Calculations on scission of a ring bond in cyclo[CCCCCH(O)CH]*, yielding CCHCH(O)CCC*, on Mo(110) with optB88-vdW//rev-vdW-DF2 (remark: not checked against measurements) yield a reaction energy (each species adsorbed separately) of -0.86 eV.
Calculations on the elementary step *BOC(CH₃)(CHC(CH₃)(O)) → *acac + *B over Ru(0001) (acac: acetylacetonate) with RPBE//rev-vdW-DF2 (remark: not checked against measurements) yield a reaction energy (each species adsorbed separately) of 0.57 eV.